Simulation summary

CoPt3Ni3 [R3m, No. 160]; PET-OMat-S (machine-learned potential); G_VRH 87.96 GPa; E_Hill 232.1 GPa; elastic stiffness c11 371.6 GPa; elastic stiffness c12 160.1 GPa; elastic stiffness c13 132.2 GPa; elastic stiffness c33 339.7 GPa
ordered Hf1.5Zr0.5BiP [P3m1, No. 156]; PET-OMAD-S (machine-learned potential); ΔHf -0.9 eV/atom
Fe2ZnAl(100) [I-4m2, No. 119], 7.2-Å-thick slab; DFT-r2SCAN; work function 4.5 eV
ordered Ta0.75Nb0.25N(100) [Imm2, No. 44], 5.9-Å-thick slab; DFT-PBEsol; DOS within ~0.2 eV of EF 0.602 states/eV per atom
W2O3IBr3 [Cm, No. 8]; PET-MAD-S 1.6 (machine-learned potential) (remark: doubtful: it includes the strain energy of another functional's geometry); excess enthalpy over a mechanical mixture of C2/m W2O3I4 and C2/m W2O3Br4 -6.794 meV atom⁻¹
Fe5Co2Pt2Ni(110) [P4mm, No. 99], 7.6-Å-thick slab; DFT-PBEsol; DOS within ~0.2 eV of EF 0.960 states/eV per atom; highest spin magnetic moment among all atomic sites 3.165 μB
Ca2RuGa3(10-10) [P63/mmc, No. 194], 9.5-Å-thick slab; MS-B86bl; DOS within ~0.2 eV of EF 0.587 states/eV per atom
Sr2FeAlO6 [P4/mmm], Zn substituting for Al, 1 in 4; DFT-HSE06; highest spin magnetic moment among all atomic sites 3.193 μB
GaAlS3(010) [Pnma, No. 62], 3.6-Å-thick slab; DFT-HSE06; VBM depth below vacuum 7.3 eV
nickel(II) oxide [R-3m, No. 166], Ca(Ni) center, 1 of 14 replaced; mBEEF (remark: doubtful: it includes the strain energy of another functional's geometry); energy of substitution -3.3 eV
L10 NiFe [P4/mmm], (110) surface, 7.0 Å film; CHGNet 0.3.0 (machine-learned potential); surface energy σ 1.4 J/m^2
MnCu3Al6 [P3m1], Hg substituting for Al (site 3 of 6), 1 in 24; DFT-r2SCAN; DOS within ~0.4 eV of EF 0.279 states/eV per atom; spin polarisation in the vicinity of the Fermi level -28.05 %; highest spin magnetic moment among all atomic sites 2.561 μB
arsenic selenide [P-3m1, No. 164]; GW (G0W0@r2SCAN); computed band gap 0.8 eV [measured: As2Se3 (amorphous): optical gap 1.76 eV (298 K, Tauc gap)]
ordered MnNi6In0.5Ga0.5 [I4/mmm, No. 139]; DFT-r2SCAN; DOS within ~0.4 eV of EF 0.662 states/eV per atom; spin polarisation in the vicinity of the Fermi level -37.98 %; highest spin magnetic moment among all atomic sites 3.619 μB; excess enthalpy over a mechanical mixture of P4/mmm MnNi6Ga and P4/mmm MnNi6In 7.914 meV atom⁻¹
SrCuO2 [Cmcm], Hf substituting for Cu, 1 in 8; BEEF-vdW (remark: doubtful: it includes the strain energy of another functional's geometry); energy of substitution -5.5 eV
ordered Sn0.2Ge0.6Si0.2 [Cm, No. 8]; DFT-PBEsol; computed E_LUMO − E_HOMO 0.017 eV
ScTi2PtN(100) [I4/mcm, No. 140], 8.5-Å-thick slab; HISS; work function 3.0 eV
IrNiO4, (010)-oriented slab, thickness ≈ 12 Å, indexed as {110} in the underlying tetragonal cell, C substituted for the outermost O; DFT-PBEsol; average nearest-neighbor distance 1.872 Å; thickness excluding van der Waals radii 11.81 Å; shortest interatomic distance between a substituted site and the remainder of the film 1.833 Å
CaIrNiP2 [I-4m2], (100) surface, 5.9 Å film; r2SCAN+rVV10; DOS within ~0.2 eV of EF 0.491 states/eV per atom
SrMn2F6(10-11) [P-31m, No. 162], 3.5-Å-thick slab; DFT-HSE06 (remark: doubtful: the result may have an error that comes from the set-up or the analysis); highest spin magnetic moment among all atomic sites 4.353 μB
TaSnPtS6 [Cm, No. 8], nanosheet, 2L; optB86b-vdW; DOS within ~0.2 eV of EF 0.406 states/eV per atom
Pd8Al2Sb(110) [C2/m, No. 12], 11.6-Å-thick slab; DFT-HSE06; DOS within ~0.2 eV of EF 0.293 states/eV per atom
A15 triniobium aluminide [Pm-3n, No. 223], Ir(Al) center, 1 of 8 replaced; HSE12; DOS within ~0.4 eV of EF 0.795 states/eV per atom
chalcopyrite copper gallium telluride, Au(Ga) center, 1 of 8 replaced; DFT-r2SCAN; energy of substitution 1.2 eV
Ga5AlN6 [Pm, No. 6], V(Ga)^× center (site 5 of 5), 24-atom supercell; rMS-RPBEl; net μ_spin per cell 3 μB; highest spin magnetic moment among all atomic sites 0.529 μB
Pt2AgS4 [I41/amd, No. 141]; DFT-r2SCAN; unit-cell parameter a 7.269 Å; lattice parameter c 10.25 Å
MgTaN2(101) [I41/amd, No. 141], 3.8-Å-thick slab; r2SCAN+SOC; surface energy σ 2.5 J/m^2
Pt2Au(0001) [P-3m1, No. 164], 20.9-Å-thick slab; r2SCAN+SOC; work function 5.8 eV
La2Ru2CGe2 [C2/m, No. 12], P(C) center, 1 of 4 replaced; rev-vdW-DF2; DOS within ~0.4 eV of EF 0.515 states/eV per atom
Ga2I3(110) [P21/c, No. 14], 10.2-Å-thick slab; DFT-PBEsol (remark: doubtful: a missing or small moment may come from starting with too little spin, or none); work function 4.9 eV
Pt3Sn4(001) [C2/m, No. 12], 10.8-Å-thick slab; DFT-HSE06; DOS within ~0.2 eV of EF 0.401 states/eV per atom
IrRhGa8Al2 [I422, No. 97]; DFT-r2SCAN; D_calc 7.600 g/cm³; average nearest-neighbor distance 2.570 Å; unit-cell parameter a 6.418 Å; lattice parameter c 9.619 Å; mean Ir–neighbor distance (10 nearest neighbors) 2.612 Å; mean Rh–neighbor distance (10 nearest neighbors) 2.603 Å